Calculated properties

cubic Pb6Ir7Y4 [Im-3m] (-0.5% uniaxial strain along [001]) was studied in HSE06 hybrid DFT, where its atomic volume equals 20.2 Å³ per atom.

Within MACE-MPA-0 (machine-learned potential), tetragonal AuNi2Pd9 [P4/mmm] is found to have an atomic volume of 15.0 Å³ per atom.

Within HSE06 hybrid DFT, orthorhombic Bi2HfSb [Cmc21] is found to have an atomic volume of 26.4 Å³ per atom.

orthorhombic Ru2La2MgLiSi4 [C222] (+3% biaxial strain in the (001) plane) was studied in r²SCAN+SOC, where its atomic volume equals 19.1 Å³ per atom.